TiMoS4 (P-6m2), substitutional Sc impurity at the Ti site (Sc(Ti)), 1 in 4 by PBE+D3(BJ) → density of states within about 0.4 eV of the Fermi level 0.173 states/eV per atom
HfZrCN (P3m1), neutral missing Hf atom (v(Hf)), 36-atom cell by PBEsol → density of states within about 0.4 eV of the Fermi level 0.324 states/eV per atom
Pt2Y (Fd-3m) by LDA (remark: doubtful) → density of states within about 0.4 eV of the Fermi level 0.590 states/eV per atom
Ti3Sb (Pm-3n), neutral missing Sb atom (v(Sb)), 32-atom cell by r2SCAN (remark: doubtful: the average over energy may be far from the value at the Fermi level itself, and can even change the other way) → density of states within about 0.4 eV of the Fermi level 1.421 states/eV per atom
TiTa2NbAl12 (Pmmm), neutral Ta on the Al site (Ta(Al)) (site 2 of 6), 32-atom cell by PBEsol → density of states within about 0.4 eV of the Fermi level 0.305 states/eV per atom
ZrTaSnSe6, sheet by PBE → density of states within about 0.4 eV of the Fermi level 0.288 states/eV per atom
CsCl-type ruthenium monoaluminide, neutral interstitial N atom (N(i)), 32-atom cell by LDA → density of states within about 0.4 eV of the Fermi level 0.674 states/eV per atom
ordered Hf1.5Zr0.5Ga (Fmm2) by LDA → density of states within about 0.4 eV of the Fermi level 0.954 states/eV per atom
TiCrV2O8 (C2/m) by PBE (remark: doubtful) → density of states within about 0.4 eV of the Fermi level 0.359 states/eV per atom, spin polarisation near the Fermi level 44.78 %
AlB3P2Sb2 (Cmm2), substitutional Si impurity at the P site (Si(P)), 1 in 8 by PBEsol → density of states within about 0.4 eV of the Fermi level 0.129 states/eV per atom
CdNiO2 (R-3m), neutral missing Ni atom (v(Ni)), 28-atom cell by PBEsol → density of states within about 0.4 eV of the Fermi level 0.352 states/eV per atom, net spin moment of the cell 9.996 μB, largest spin moment on one atom 1.247 μB
ordered Si0.5Ge0.25Sn0.25 (P3m1), substitutional Ga impurity at the Si site (Ga(Si)) (next to 3 Si and 1 Sn), 5.56% Ga by PBEsol → density of states within about 0.4 eV of the Fermi level 0.112 states/eV per atom
NbWAl10 (P312) by PBE (remark: doubtful) → density of states within about 0.4 eV of the Fermi level 0.297 states/eV per atom
Sn2Re2AsS7 (Cm), middle pair by r2SCAN → density of states within about 0.4 eV of the Fermi level 0.247 states/eV per atom
Pt6GaSn (P4/mmm) by LDA → density of states within about 0.4 eV of the Fermi level 0.448 states/eV per atom
NbMoN2 (P3m1) by r2SCAN → density of states within about 0.4 eV of the Fermi level 0.318 states/eV per atom
Nb3B2 (P4/mbm), P substituting for B, 1 in 12 by PBEsol → density of states within about 0.4 eV of the Fermi level 0.303 states/eV per atom
MnSTe (Pca2_1) by PBEsol → density of states within about 0.4 eV of the Fermi level 0.833 states/eV per atom, spin polarisation near the Fermi level -77.93 %, largest spin moment on one atom 1.133 μB
TaMoO4 (P2_1/c) by r2SCAN → density of states within about 0.4 eV of the Fermi level 0.450 states/eV per atom
TaVO4 (Cmmm), Cl substituting for O (next to 1 Ta and 2 V), 12.5% Cl by PBEsol (remark: doubtful: the cells may differ in a second way, such as a distortion that only some of them made, so their differences needn't come from the stated change) → density of states within about 0.4 eV of the Fermi level 0.349 states/eV per atom, spin polarisation near the Fermi level 26.19 %, net spin moment of the cell 0.917 μB, largest spin moment on one atom 0.306 μB
MgCu4Sn (F-43m), substitutional Ti impurity at the Mg site (Ti(Mg)), 1 in 4 by PBE → density of states within about 0.4 eV of the Fermi level 0.312 states/eV per atom, spin polarisation near the Fermi level 26.72 %
NbWMo2S8 (P1), neutral missing S atom (v(S)) (site 3 of 8), 24-atom cell by GFN1-xTB (tight binding) → density of states within about 0.4 eV of the Fermi level 0.368 states/eV per atom
Mg2ZnSi2GeP6 (Cm) by revPBE+D3(BJ) (remark: doubtful: the average over energy may be far from the value at the Fermi level itself, and can even change the other way) → density of states within about 0.4 eV of the Fermi level 0.210 states/eV per atom
AlGa3N2P2 (P3m1), neutral missing P atom (v(P)) (next to 3 Al and 1 Ga), under +2.4% of biaxial strain in the (0001) plane, 32-atom cell by PBEsol → density of states within about 0.4 eV of the Fermi level 0.097 states/eV per atom